At the hybrid DFT (HSE06) level, a (100) slab of C$_5$Ta$_2$Zr$_3$ [C2/m] (thickness t = 9.3 Å) (remark: doubtful: it includes the strain energy of another functional's geometry) shows a surface energy per unit area of 4.47 J m-2.
According to hybrid DFT (HSE06), a (001) slab of FeGaPt$_3$ [C2/c] (thickness t = 6.6 Å) (remark: doubtful: it includes the strain energy of another functional's geometry) has a surface energy per unit area of 1.52 J m-2.
According to vdW-DF-cx, the (010) surface of MnCu2Zn6 [C2/m] (3.8 Å film) (remark: not the ground state; doubtful: it includes the strain energy of another functional's geometry) has a surface energy per unit area of 1.82 J m-2.
According to MS-PBEl, the (11-20) surface of BaLaZn2Si2 [P-3m1] (8.5 Å film) (remark: doubtful: it includes the strain energy of another functional's geometry) has a surface energy per unit area of 0.97 J m-2.
According to r²SCAN+D3(BJ), a (100) slab of ordered In$_{0.8}$Ga$_{0.2}$P$_{0.8}$As$_{0.2}$ [Imm2] (thickness t = 6.2 Å) has a surface energy per unit area of 0.88 J m-2.
At the hybrid DFT (HSE06) level, a (11-20) slab of MgPb$_2$S$_2$Se [P3m1] (thickness t = 8.1 Å) shows a surface energy per unit area of 0.23 J m-2.
According to hybrid DFT (HSE06), a (110) slab of GaHf$_5$Mn$_4$ [P4/mmm] (thickness t = 4.5 Å) (remark: doubtful: it includes the strain energy of another functional's geometry) has a surface energy per unit area of 1.30 J m-2.
At the hybrid DFT (HSE06) level, a (010) slab of AlSr$_6$Zn$_5$ [Cmmm] (thickness t = 16.2 Å) (remark: doubtful: it includes the strain energy of another functional's geometry) shows a surface energy per unit area of 0.52 J m-2.